* pair of neutral P and Ca atoms in vacuum, vs. Ecm, classical scattering on the repulsive part of V(r), lowest state found: scalar-relativistic LDA (remark: not checked against measurements) momentum-transfer cross section at 100 eV 3.30 Å², momentum-transfer cross section at 300 eV 1.90 Å², momentum-transfer cross section at 1000 eV 0.824 Å², momentum-transfer cross section at 3000 eV 0.359 Å²
* pair of neutral Al and Fe atoms in vacuum, vs. Ecm, classical scattering on the repulsive part of V(r), lowest state found: scalar-relativistic LDA (remark: not checked against measurements) momentum-transfer cross section at 100 eV 2.82 Å², momentum-transfer cross section at 300 eV 1.68 Å², momentum-transfer cross section at 1000 eV 0.793 Å², momentum-transfer cross section at 3000 eV 0.363 Å²
* pair of neutral Re and Hg atoms in vacuum, vs. Ecm, classical scattering on the repulsive part of V(r), lowest state found: scalar-relativistic ωB97M-V (remark: not checked against measurements) momentum-transfer cross section at 100 eV 5.81 Å², momentum-transfer cross section at 300 eV 3.80 Å², momentum-transfer cross section at 1000 eV 2.27 Å², momentum-transfer cross section at 3000 eV 1.33 Å²
* pair of neutral F and Si atoms in vacuum, vs. Ecm, classical scattering on the repulsive part of V(r), lowest state found: scalar-relativistic LDA (remark: not checked against measurements) momentum-transfer cross section at 100 eV 2.05 Å², momentum-transfer cross section at 300 eV 1.15 Å², momentum-transfer cross section at 1000 eV 0.474 Å², momentum-transfer cross section at 3000 eV 0.190 Å²